Computed values

compound  space group  case  method  QTAIM atomic charge q(Be) [e]  Be site moment, m(Be) [Bohr magnetons]  relaxation volume ΔV_rel [Å3]  closest Be-C contact [Å]  closest Be-Mo contact [Å]
molybdenum hemicarbide  Pbcn, orthorhombic  Be in an interstitial position  DFT (r2SCAN)  1.09  0  7.0  1.98  2.19